compound	symmetry	system	method	remark	result	measured
ordered Rb$_{0.5}$K$_{0.5}$CuC$_{2}$	P$\bar{4}$m2, tetragonal	1:1 superlattice	hybrid DFT (HSE06)	-	E$_{onset}$ (α = 10 μm⁻¹) 3.626 eV; optical reflectance for 589 nm light 8.723 %; refractive index n (λ = 589 nm) 1.838; k at 589 nm 0.000; refractive index n (λ = 193 nm) 1.383; k at 193 nm 0.500	-
Al$_{2}$SeSBrCl	Pm, monoclinic	1:1 superlattice	mTASK	-	E$_{onset}$ (α = 10 μm⁻¹) 6.697 eV; optical reflectance for 589 nm light 8.487 %; refractive index n (λ = 589 nm) 1.822; k at 589 nm 0.000; refractive index n (λ = 193 nm) 2.383; k at 193 nm 0.092	-
GeSe$_{2}$	P4$_{2}$/nmc, tetragonal	-	DFT (r2SCAN)	-	E$_{onset}$ (α = 10 μm⁻¹) 2.792 eV; optical reflectance for 589 nm light 25.11 %; refractive index n (λ = 589 nm) 2.991; k at 589 nm 0.217; refractive index n (λ = 193 nm) 1.876; k at 193 nm 1.757	GeSe2 (phase not stated): refractive index = 3.32 (at 589 nm, greatest principal value)
Be$_{4}$IrAl	F$\bar{4}$3m, cubic	-	DFT (r2SCAN)	-	E$_{onset}$ (α = 10 μm⁻¹) 1.532 eV; optical reflectance for 589 nm light 44.20 %; refractive index n (λ = 589 nm) 4.635; k at 589 nm 1.212; refractive index n (λ = 193 nm) 2.826; k at 193 nm 2.681	-
montroydite (HgO)	Pnma	-	HSE06+D3(BJ)	-	E$_{onset}$ (α = 10 μm⁻¹) 3.550 eV; optical reflectance for 589 nm light 17.45 %; refractive index n (λ = 589 nm) 2.435; k at 589 nm 0.000; refractive index n (λ = 193 nm) 2.175; k at 193 nm 1.336	refractive index = 2.37 (yellow)
Be$_{8}$CoIrAl$_{2}$	P$\bar{4}$m2, tetragonal	1:1 superlattice	DFT (LDA)	-	E$_{onset}$ (α = 10 μm⁻¹) 1.093 eV; optical reflectance for 589 nm light 47.26 %; refractive index n (λ = 589 nm) 4.394; k at 589 nm 2.058; refractive index n (λ = 193 nm) 1.799; k at 193 nm 2.636	-
GaVO$_{4}$	I$\bar{4}$, tetragonal	-	DFT (r2SCAN)	-	E$_{onset}$ (α = 10 μm⁻¹) 4.019 eV; optical reflectance for 589 nm light 9.051 %; refractive index n (λ = 589 nm) 1.861; k at 589 nm 0.000; refractive index n (λ = 193 nm) 1.434; k at 193 nm 1.357	-
GeSeS	Pmmn, orthorhombic	4:4 superlattice	DFT (r2SCAN)	-	E$_{onset}$ (α = 10 μm⁻¹) 3.159 eV; optical reflectance for 589 nm light 23.55 %; refractive index n (λ = 589 nm) 2.874; k at 589 nm 0.171; refractive index n (λ = 193 nm) 2.211; k at 193 nm 1.881	-
cubic KTaO$_{3}$	-	-	WC	-	E$_{onset}$ (α = 10 μm⁻¹) 2.945 eV; optical reflectance for 589 nm light 17.32 %; refractive index n (λ = 589 nm) 2.425; k at 589 nm 0.000; refractive index n (λ = 193 nm) 0.850; k at 193 nm 1.290	refractive index = 2.24 (cubic perovskite, single crystal, paraelectric phase)
SrCdBiH	P4/nmm, tetragonal	-	hybrid DFT (HSE06)	-	E$_{onset}$ (α = 10 μm⁻¹) 2.047 eV; optical reflectance for 589 nm light 40.97 %; k at 589 nm 0.537; refractive index n (λ = 193 nm) 0.921; k at 193 nm 1.904	-
zinc-blende BAs	-	-	hybrid DFT (HSE06)	-	E$_{onset}$ (α = 10 μm⁻¹) 4.199 eV; optical reflectance for 589 nm light 24.80 %; refractive index n (λ = 589 nm) 2.984; k at 589 nm 0.000; refractive index n (λ = 193 nm) 4.863; k at 193 nm 2.355	refractive index = 3.04 (zincblende, at 908 nm)
zinc-blende BP	F-43m	-	MGGAC	-	E$_{onset}$ (α = 10 μm⁻¹) 4.289 eV; optical reflectance for 589 nm light 24.06 %; refractive index n (λ = 589 nm) 2.926; k at 589 nm 0.000; refractive index n (λ = 193 nm) 5.271; k at 193 nm 1.924	refractive index = 3 (at 632.8 nm, 298 K, Brewster angle)
chalcopyrite CuBS$_{2}$	-	-	DFT (r2SCAN)	-	E$_{onset}$ (α = 10 μm⁻¹) 3.231 eV; optical reflectance for 589 nm light 25.71 %; refractive index n (λ = 589 nm) 3.057; k at 589 nm 0.000; refractive index n (λ = 193 nm) 2.336; k at 193 nm 1.017	-
Y2TaNbO8	P2/c	2 + 2 superlattice	hybrid DFT (HSE06)	-	E$_{onset}$ (α = 10 μm⁻¹) 5.737 eV; optical reflectance for 589 nm light 12.47 %; refractive index n (λ = 589 nm) 2.092; k at 589 nm 0.000; refractive index n (λ = 193 nm) 2.897; k at 193 nm 0.587	-
Be$_{4}$CoAl	F$\bar{4}$3m, cubic	-	mBJ	-	E$_{onset}$ (α = 10 μm⁻¹) 0.940 eV; optical reflectance for 589 nm light 48.62 %; refractive index n (λ = 589 nm) 4.114; k at 589 nm 2.424; refractive index n (λ = 193 nm) 1.669; k at 193 nm 2.471	-
CaMgPN$_{3}$	Cm, monoclinic	1:1 superlattice	DFT (PBEsol)	-	E$_{onset}$ (α = 10 μm⁻¹) 4.043 eV; optical reflectance for 589 nm light 15.41 %; refractive index n (λ = 589 nm) 2.293; k at 589 nm 0.000; refractive index n (λ = 193 nm) 2.543; k at 193 nm 1.137	-
ordered Hf$_{0.5}$Zr$_{0.5}$SnS$_{4}$	P2/m, monoclinic	1:1 superlattice	r2SCAN+rVV10	-	E$_{onset}$ (α = 10 μm⁻¹) 1.990 eV; optical reflectance for 589 nm light 31.10 %; refractive index n (λ = 589 nm) 3.404; k at 589 nm 0.605; refractive index n (λ = 193 nm) 2.574; k at 193 nm 2.136	-
AgScS$_{2}$	I$\bar{4}$2d, tetragonal	-	HSE12s	-	E$_{onset}$ (α = 10 μm⁻¹) 3.685 eV; optical reflectance for 589 nm light 18.07 %; refractive index n (λ = 589 nm) 2.479; k at 589 nm 0.000; refractive index n (λ = 193 nm) 1.782; k at 193 nm 1.335	-
BaHgO2	R-3m	-	RS-DDH	-	E$_{onset}$ (α = 10 μm⁻¹) 5.280 eV; optical reflectance for 589 nm light 8.696 %; refractive index n (λ = 589 nm) 1.836; k at 589 nm 0.000; refractive index n (λ = 193 nm) 2.281; k at 193 nm 0.478	-
CuAgSc2S4	P2221	2 + 2 superlattice	DFT (PBEsol)	-	E$_{onset}$ (α = 10 μm⁻¹) 2.053 eV; optical reflectance for 589 nm light 36.08 %; refractive index n (λ = 589 nm) 3.912; k at 589 nm 0.592; refractive index n (λ = 193 nm) 1.795; k at 193 nm 1.361	-
Sr$_{2}$MnZnO$_{2}$Se$_{2}$	P3m1, trigonal	-	DFT (PBEsol)	doubtful: two programs disagree under PBEsol	E$_{onset}$ (α = 10 μm⁻¹) 3.171 eV	-
ordered Na$_{0.5}$Li$_{0.5}$ScS$_{2}$	P3m1, trigonal	3:3 superlattice	DFT (r2SCAN)	-	E$_{onset}$ (α = 10 μm⁻¹) 2.866 eV; optical reflectance for 589 nm light 22.41 %; refractive index n (λ = 589 nm) 2.798; k at 589 nm 0.000; refractive index n (λ = 193 nm) 1.812; k at 193 nm 1.685	-
SrSiO3	Pm-3m	-	DFT (r2SCAN)	-	E$_{onset}$ (α = 10 μm⁻¹) 7.508 eV; optical reflectance for 589 nm light 9.999 %; refractive index n (λ = 589 nm) 1.925; k at 589 nm 0.000; refractive index n (λ = 193 nm) 2.151; k at 193 nm 0.102	SrSiO3 (monoclinic): refractive index = 1.637 (at 589 nm, larger of two listed indices)
ordered KTa$_{0.5}$Nb$_{0.5}$O$_{3}$	R3m, rhombohedral	1:1 superlattice	WC	-	E$_{onset}$ (α = 10 μm⁻¹) 3.134 eV; optical reflectance for 589 nm light 17.64 %; refractive index n (λ = 589 nm) 2.448; k at 589 nm 0.000; refractive index n (λ = 193 nm) 1.119; k at 193 nm 0.682	KTa0.5Nb0.5O3 (alloy): refractive index = 2.275 (film, at 488 nm)